ωB97M-V/SMD//B3LYP-D4 with 12 explicit outer waters and a learned potential's vibrations gives the aqueous conversion of [Y(C4H5O6)(H2O)6]²⁺ (square antiprismatic, singlet, ligand bound by 1 alcohol OH and 1 carboxyl O, protonated at alcohol O, carboxyl O and coordinated alcohol O) to [Y(C4H5O6)(H2O)7]²⁺ (square antiprismatic, singlet, ligand bound by 1 carboxyl O, protonated at alcohol O ×2 and carboxyl O) (balanced by liquid water; ligand, in any protonation state: L-tartrate) (remark: not checked against measurements; unsure by about 10 kJ/mol) a standard Gibbs energy change at 25 °C of 12.0 kJ/mol.

GGA-PBEsol predicts that the band of the rock of NH2 bonded to Al and Hf (mixed with the antisymmetric Al-N stretch of NH bonded to three Al; one mode per cell) at the reacting site after the step N-H* + N-Hf(NH2)3* → (N)2Hf(NH2)2* + NH3 (earlier: HfCl4 binds at N-H and loses Cl as HCl, then NH3 replaces the grafted group's Cl with NH2, releasing HCl (three times)) on NH2/H-terminated AlN(10-10) (one NH2 on each surface Al, one H on each surface N) (cell area 0.9 nm²) (remark: the product may have lower forms) has a harmonic wavenumber of 658 cm-1.

RPBE on r2SCAN+rVV10 geometries predicts that the Ir(111)/Pca2_1-Hf0.5Zr0.5O2(111)/Ir(111) junction in short circuit (6 cation planes thick, ordered alloy, fcc Ir strained to fit the film, abrupt single-domain model, polarization counted from cubic fluorite, polarized from bottom to top, with one O vacancy just under cation plane 3 from the bottom (by its place in the cubic fluorite), on a site that is fourfold in the bulk, one per 45 Å², neutral cell) (remark: not checked against measurements; includes a local reversal of the film's polarization; includes a change in the film far from the defect) has a vacancy formation energy (relative to O2 at 0 K, uncorrected) of 4.42 eV.

r²SCAN predicts that zinc-doped GaSb (F-43m) with a dopant concentration of 5.5×10²⁰ atoms/cm³ (3.12% of the gallium replaced) (neutral dopants in a periodic supercell, lattice constants fixed at the undoped r2SCAN+rVV10 values, without SOC) (remark: the same calculation in HSE06 missed its lab check) has a rise of the absorption edge of 0.484 eV, an optical effective mass of the holes of 0.321 m_e and a unscreened plasma energy of 1.54 eV.

harmonic transition-state theory on optB88-vdW//rev-vdW-DF2 predicts that the surface reaction MoO2I2_ads → MoO2I_ads + I_ads on Mo(110) with 3.6 × 10¹⁴ cm⁻² of preadsorbed C2H5 (surface cell area 1.12 nm²) (remark: the same calculation in rev-vdW-DF2 missed its lab check on clean surfaces' barriers; the layer rearranges into a higher form than its reference, and a lower one may exist; no saddle, as the path falls straight to the products; may be too fast, as any rise to the separated fragments isn't counted) has a log10 of the forward rate constant in s⁻¹ (200 °C) of 11.9, a log10 of the forward rate constant in s⁻¹ (300 °C) of 12.0, a log10 of the forward rate constant in s⁻¹ (400 °C) of 12.1 and a log10 of the reaction probability per collision from the gas (300 °C, if the layer doesn't block it) of 0.0.

ωB97X-D3(BJ) predicts that the homogeneous gas-phase silylation step YCl3 + SiHCl3 → Y(SiCl3)Cl2 + HCl (remark: a species has a lower isomer; an atom bridges the metal and another atom in the product) has a reaction entropy at 298 K and 1 bar of -6.3 J/(mol K) and a zero-point contribution to the reaction enthalpy of -7.4 kJ/mol.

HSE predicts that a Ge vacancy near the heterointerface of Si0.5Ge0.5 coherently grown on Si(001) (7.7 Å into Si0.5Ge0.5 from interface no. 1, site having 3 Ge and 1 Si atoms as bonding partners) (remark: one site in one model; a nearby site is lower; a lower state of another sort isn't counted; this method missed its lab check) has a transition level above valence band of Si0.5Ge0.5 (0/-1) of 0.28 eV, a transition level below conduction band of Si0.5Ge0.5 (0/-1) of 0.45 eV, a transition level above valence band of Si (0/-1) of 0.80 eV and a transition level below conduction band of Si (0/-1) of 0.33 eV.

PBEsol on HSE06 geometries predicts that Ir on Si's site in alpha-quartz SiO2 (space group P3221) (charge -2, spin 1/2, about C1 symmetry, nucleus: Ir with 4 O at 1.98 to 2.05 Å, part of the defect and with the most spin) (remark: transition-metal guests' couplings missed their lab check; the orbital term is left out, and may be large; the isotropic part lacks core polarization) has an axial ¹⁹³Ir hyperfine coupling b (A∥ = a + 2b) of -24.2 MHz.

HSE predicts that a near-interface V_Ga at Al2SiO5/GaN(0001) (d = 3.5 Å into GaN, interface 1: Ga-polar GaN(0001)/Al2SiO5) (remark: one site in one model; a metastable level; includes a wider rearrangement of the stack; this method missed its lab check) has a transition level above valence band of GaN (+1/0) of 2.31 eV.

r2SCAN on HSE06 geometries gives an indium atom occupying a hafnium lattice site in orthorhombic HfO2 (hafnium dioxide) (space group Pca21, orthorhombic) (charge +1, spin 1, about C1 symmetry, nucleus: O with 2 Hf at 2.12 to 2.18 Å, 1 In at 2.33 Å and 1 O at 2.42 Å, with the most spin) (remark: a lower, rearranged state exists; the electron may be partly the host's own; in a test radical the isotropic part was over 25% off the all-electron value) an isotropic ¹⁷O hyperfine coupling a of -39.3 MHz and an axial ¹⁷O hyperfine coupling b (A∥ = a + 2b) of -47.7 MHz.

r²SCAN gives a Ga atom (with a share of the trapped electrons; neighbours O at 1.86, 1.89 and 1.95 Å; nearest metal In at 2.95 Å; 1.62 Å from the defect) at an O vacancy (charge 0; the missing O was bonded to 2 In and 1 Ga; nearest metals Ga at 1.6 Å, In at 2.0 Å, In at 2.3 Å, In at 3.6 Å and In at 3.7 Å) in amorphous In-Ga oxide (In:Ga = 1:1) (remark: a learned potential made the glass) a gain of s electrons in the atom's sphere (relative to the same atom without the defect) of 0.08.

r2SCAN with half a core hole predicts that an O atom (neighbours Ga at 1.83 Å (which has 4 O), Zn at 2.12 Å (5 O), In at 2.19 Å (5 O), Zn at 2.21 Å (5 O)) in amorphous indium gallium zinc oxide with an atomic ratio of In:Ga:Zn = 3:2:1 (defect-free, melt-quenched sample 8, broadened by 1 eV, energy scale aligned to the experimental peak of ZnO) (remark: not checked against measurements; a learned potential made the glass) has a peak cross-section of the O K-edge absorption (1st of 2 peaks) of 1.38 Mb and a peak cross-section of the O K-edge absorption (2nd of 2 peaks) of 0.57 Mb.

HSE06 on r2SCAN+rVV10 geometries predicts that GaN (wurtzite), Zn content 12.5% and W content 4.17% of cation sites (unstressed, one Ga40Zn6W2N48 SQS, uniform polarity inversion across the flat-layer hexagonal state) has a theoretical band gap (at the transition state) of 2.2 eV.

harmonic transition-state theory on RPBE//rev-vdW-DF2 predicts that CH3C_ads → CH2C_ads + H_ads on aluminum-terminated Ni2Al3(10-11) has a log10 of the forward rate constant in s⁻¹ (200 °C) of -0.7, a log10 of the forward rate constant in s⁻¹ (300 °C) of 1.6, a log10 of the forward rate constant in s⁻¹ (400 °C) of 3.3 and a log10 of the backward rate constant in s⁻¹ (300 °C, per site at unit coverages) of 4.4.

PBEsol ΔSCF on r2SCAN+rVV10 geometries predicts that a C atom (bonded to 2 H and 2 C; one of 2 alike) of intact adsorbed (1,3-cyclohexadiene)(methylcyclopentadienyl)iridium on pristine copper (111) substrate (adsorbed at an areal density of 0.67/nm²) (remark: not checked against measurements; partly dissociated, with a bond stretched by over 18%; a charge-transfer final state, so the main line may lie higher) has a core-level C 1s binding-energy shift (relative to C bonded to 2 H and 2 C in gaseous Ir(MeCp)(chd), after adding the adsorbate-free surface's work function) of 0.10 eV.

harmonic transition-state theory on rev-vdW-DF2 predicts that the reaction Mo(C6H6)* → Mo(cyclo[CCHCHCHCHCH])* + H* on Mo/Si-terminated tetragonal MoSi2(110) (remark: this method missed its lab check on barriers) has a log10 of the forward rate constant in s⁻¹ (200 °C) of 2.9, a log10 of the forward rate constant in s⁻¹ (300 °C) of 4.5, a log10 of the forward rate constant in s⁻¹ (400 °C) of 5.7 and a log10 of the backward rate constant in s⁻¹ (300 °C, per site at unit coverages) of 8.0.

LAK with a full core hole on r2SCAN geometries gives an O atom (neighbours Ga at 1.83 Å (which has 4 O), Ga at 1.85 Å (4 O), Zn at 1.97 Å (4 O)) in amorphous Ga-Zn oxide (Ga:Zn = 2:1) (defect-free, quenched sample 5, 1 eV broadening, energy scale calibrated to ZnO's measured peak) (remark: not checked against measurements; a learned potential made the glass) a peak cross-section of the O K-edge absorption (1st of 2 peaks) of 1.09 Mb and a peak cross-section of the O K-edge absorption (2nd of 2 peaks) of 0.35 Mb.

r2SCAN with HSE06 band edges predicts that Si on O's site in cubic Sc2O3 (space group Ia-3) (remark: the host's gap may be too narrow) has a transition level above valence band (+3/0) of 3.66 eV and a transition level below conduction band (+3/0) of 2.03 eV.

a mean-field microkinetic model on optB88-vdW//rev-vdW-DF2 (worse than guessing on published processes) predicts that Ir growth on Ir(211) by thermal ALD with alternating (EtCp)Ir(cod) and NH3 pulses (doses: 10 Pa for 2 s then 100 Pa for 10 s, with 5 s purges, cod: 1,5-cyclooctadiene) (remark: this model missed its lab check; every site acts as a step edge in the model; the precursor already loosens a ligand as it lands; the model has no sink for the precursor's carbon, so any that stays limits growth; self-limited growth; the cycles swing, perhaps falsely, and their mean is taken) has a net Ir growth per cycle (400 °C) of 0.66 atoms/nm².

r²SCAN gives Be_{i} diffusion in orthorhombic RhSi (rhodium monosilicide) (space group Pnma, orthorhombic) (lattice constants ordered as b < a < c) a Bader charge of Be (at the transition state) of 1.57 e, a magnetic moment of Be (at the transition state) of 0 μB, a relaxation volume (at the transition state) of 10.5 Å³, a shortest Be-Rh distance (at the transition state) of 2.17 Å and a shortest Be-Si distance (at the transition state) of 2.17 Å.

GGA-PBEsol gives a (110) superlattice composed of the perovskites SrTiO3 and SrZrO3 (cation planes alternating 1 then 3, stress-free, P21, a ≤ b in pseudocubic axes, single domain at 0 K, constant-strain (clamped)) (remark: not checked against measurements; the cell is polar, so this may be a frozen ferroelectric's response; omits the quantum motion that keeps real SrTiO3 non-polar) a lowest principal static permittivity of 33.4, a middle principal static permittivity of 42.9 and a highest principal static permittivity of 48.9.

r²SCAN predicts that interstitial sodium in wurtzite beryllia (space group P63mc, hexagonal) (at the lowest point of the migration energy curve) (remark: not checked against measurements) has a relaxation volume (charge +1, Fermi level at the valence band top) of 14.3 Å³ and a relaxation volume (charge +1, Fermi level at the conduction band bottom) of 22.2 Å³.

r2SCAN + T-matrix gives a potassium atom occupying an indium lattice site in zincblende indium(III) phosphide (space group F-43m, cubic) (q = -2, K displaced from the lattice site after relaxation) (remark: not checked against measurements; the defect's scattering is probably a little low; a charged defect's resonance can depend on the cell's size) a lowest resonant phonon-scattering frequency (sharp or broad, from the scattering phase shifts) of 1.4 THz.

HSE gives a defect pair of a fluorine atom occupying a carbon lattice site and a phosphorus atom occupying a carbon lattice site in 4H-carborundum (4H polytype, charge +1, spin 1/2, on the quasi-cubic site of C and the quasi-cubic site of C, about C1 symmetry, nucleus: P with 4 Si at 2.16 to 2.24 Å, part of the defect, 3.54 Å from the atom with the most spin) a net spin on the atom (in its Voronoi cell) of 0.020 electrons, a net s spin on the atom (in its PAW sphere) of 0.003 electrons, a net p spin on the atom (in its PAW sphere) of 0.009 electrons and a net d spin on the atom (in its PAW sphere) of 0.001 electrons.